DFT-PBEsol predicts that Ti substituting for Zr in Zr2Ir3PtSi4 (C222) (1 in 6) has a DOS near E_F (about ±0.4 eV) of 0.414 states/eV per atom.
SOGGA gives Mn substituting for Nb in Nb2CuC (P63/mmc) (1 in 16) a DOS near E_F (about ±0.4 eV) of 0.650 states/eV per atom.